Calculated properties

Formula & Space group & Case & Method & Remark & Result \\
\hline
NaCl-type terbium phosphide (1 0 0) & - & sites: 1 & RPA, on RPBE's structures & - & RPA adsorption energy of H 0.66 eV; CO adsorption energy (RPA) -0.36 eV; RPA relative adsorption energy E$_{ad}$(H) − E$_{ad}$(CO) 1.01 eV \\
Mn$_2$IrAu (0 0 1) & P4/nmm & sites: 1 & RPA, on RPBE's structures & - & RPA adsorption energy of H 0.16 eV; RPA adsorption energy of O 2.28 eV; E$_{ads}$(H) − E$_{ads}$(O) (RPA) -2.12 eV \\
NiZn$_3$ (1 1 1) & Pm$\bar{3}$m & sites: 1 & RPA, on RPBE's structures & relaxed again to a volume 8% larger than its try's & RPA adsorption energy of H -0.07 eV \\
RhGe (rhodium germanide) & Pnma & (0 1 1) surface plane, sites: 1 & RPA, on RPBE's structures & relaxed again to a b axis 6% longer than its try's & RPA adsorption energy of H -0.25 eV \\
LaPd$_3$Au$_2$ (10$\bar{1}$1) & P6/mmm & - & RPA, on RPBE's structures & - & RPA adsorption energy of H -0.52 eV; CO adsorption energy (RPA) -1.13 eV; RPA relative adsorption energy E$_{ad}$(H) − E$_{ad}$(CO) 0.61 eV \\
Ni3GaGeSi4 & P3m1 & (0001) surface, sites: 2 & RPA, on RPBE's structures & - & RPA adsorption energy of H 0.05 eV; CO adsorption energy (RPA) 0.08 eV; RPA relative adsorption energy E$_{ad}$(H) − E$_{ad}$(CO) -0.03 eV \\
Ir$_2$TaGa (1 1 1) & P4/mmm & sites: 1 & RPA, on RPBE's structures & - & RPA adsorption energy of H -0.48 eV \\
CaF2-type PtGa$_2$ (1 1 1) & - & sites: 2 & RPA, on RPBE's structures & - & RPA adsorption energy of H 0.01 eV; CO adsorption energy (RPA) -0.29 eV; RPA relative adsorption energy E$_{ad}$(H) − E$_{ad}$(CO) 0.30 eV \\